Calculated properties

We ran RPBE on r2SCAN geometries on a knocked-on gallium atom in hexagonal gallium nitride (GaN) (space group P63mc) (wurtzite phase, 74 eV PKA bonded to 4 N, 192 atoms, T = 0 K, launched ~3° off [11-20] and 33° off the vector to a bonded neighbor, aimed to miss the Ga atom 3.2 Å ahead by 0.2 Å, one MD run) (remark: not checked against measurements) and found that its energy stored in the relaxed damage is 7.74 eV.

When a knocked-on antimony atom in Sb2Te3 (quintuple-layer tetradymite, 6 bonded Te, 140 atoms at 0 K with the r2SCAN+rVV10 lattice, PKA direction roughly 3° from [10-10], 42° from pointing at a bonded neighbour, its line passing 2.1 Å from the Te atom 2.4 Å ahead, a single 9.95 eV recoil event) is calculated with DFT (r2SCAN) (remark: not checked against measurements), the energy stored in the relaxed damage is 1.12 eV.

When a recoiling Al atom in AlAs (space group F-43m) (bonded to 4 As, 144-atom cell at 0 K, kicked about 3° off [100], 53° from pointing at a bonded neighbour, on a line that passes 1.8 Å from the As atom 4.3 Å ahead, one trajectory after a recoil of 24.8 eV) is calculated with PBEsol on r2SCAN geometries (remark: not checked against measurements), the energy stored in the relaxed damage is 5.53 eV.

We ran PBEsol on r2SCAN geometries on a recoiling W atom in WS2 (2H polytype, bonded to 6 S, 150-atom cell at 0 K, at r2SCAN+rVV10's lattice, kicked along [-1 0.5 0.5 0.29], 24° from pointing at a bonded neighbour, on a line that passes 1.0 Å from the S atom 2.2 Å ahead, one trajectory after a recoil of 20.6 eV) (remark: not checked against measurements) and found that its energy stored in the relaxed damage is 9.28 eV.

We ran r2SCAN molecular dynamics on a knocked-on nitrogen atom in BN (hexagonal BN structure, bonded to 3 B, 192-atom cell at 0 K, at r2SCAN+rVV10's lattice, kicked about 3° off [11-20], 33° from pointing at a bonded neighbour, on a line that passes 0.1 Å from the N atom 2.5 Å ahead) (remark: not checked against measurements) and found that its energy stored in the relaxed damage (after a recoil of 32.6 eV) is 10.15 eV and its energy stored in the relaxed damage (after a recoil of 35.7 eV) is 10.13 eV.

When a knocked-on gallium atom in cubic gallium antimonide (GaSb) (space group F-43m) (PKA coordinated by 4 Sb, 144-atom supercell, 0 K, recoil direction [-1 -0.72 0.65], 11° from the direction to a bonded neighbor, impact parameter 0.5 Å with the Sb atom 2.6 Å ahead, single trajectory, PKA energy 15.7 eV) is calculated with DFT (r2SCAN) (remark: not checked against measurements), the energy stored in the relaxed damage is 5.91 eV.

We ran r2SCAN molecular dynamics on a knocked-on nitrogen atom in N4Si3 (β-Si3N4, 3-fold-axis site, 3-coordinated (Si), 182 atoms at 0 K, PKA along hexagonal [-0.96 1 -0.04 0.97], 15° from the nearest bonded-neighbour direction, 0.5 Å impact parameter on the Si atom 1.7 Å ahead) (remark: not checked against measurements) and found that its energy stored in the relaxed damage (after a recoil of 42.8 eV) is 9.07 eV.

When a knocked-on phosphorus atom in cubic gallium phosphide (GaP) (space group F-43m) (PKA coordinated by 4 Ga, 144-atom supercell, 0 K, recoil direction [-0.2 -1 -0.57], 29° from the direction to a bonded neighbor, impact parameter 1.1 Å with the Ga atom 2.1 Å ahead, single trajectory, PKA energy 20.6 eV) is calculated with RPBE on r2SCAN geometries (remark: not checked against measurements), the energy stored in the relaxed damage is 3.89 eV.

We ran PBEsol on r2SCAN geometries on a knocked-on nitrogen atom in N2OSi2 (sinoite-type, a > b > c, coordinated by 3 Si, 200-atom cell, T = 0 K, initial velocity along [0.71 -0.33 1], 32° from a bond vector toward a neighbor, aimed to miss the Si atom 1.4 Å ahead by 0.9 Å, one run at a recoil energy of 29.7 eV) (remark: not checked against measurements) and found that its energy stored in the relaxed damage is 9.13 eV.

When a knocked-on molybdenum atom in molybdenum sulfide (MoS2) (2H polytype, coordinated by 6 S, 150-atom supercell, T = 0 K, r2SCAN+rVV10 lattice parameters, recoil direction about 3° from [-1010] and 38° from the direction to a bonded neighbor, impact parameter 1.5 Å with the S atom 1.9 Å ahead, single trajectory at a recoil energy of 42.8 eV) is calculated with DFT (r2SCAN) (remark: not checked against measurements; run without spin, though a magnetic state lies lower), the energy stored in the relaxed damage is 9.20 eV.

We ran PBEsol on r2SCAN geometries on a knocked-on silicon atom in O2Si (alpha-quartz lattice, 180-atom simulation box at 0 K, single 35.7 eV recoil event along [0.27 -1 0.73 -0.64] from a site 4-fold coordinated by O, 49° off head-on with a bonded neighbor, O atom 3.3 Å along and 1.2 Å off the launch line) (remark: not checked against measurements) and found that its energy stored in the relaxed damage is 5.14 eV.

We ran RPBE on r2SCAN geometries on a recoiling F atom in AlF3 (α-AlF3 structure, bonded to 2 Al, 176-atom cell at 0 K, kicked about 3° off [-1010], 78° from pointing at a bonded neighbour, on a line that passes 0.2 Å from the F atom 3.4 Å ahead, one trajectory after a recoil of 20.6 eV) (remark: not checked against measurements) and found that its energy stored in the relaxed damage is 5.56 eV.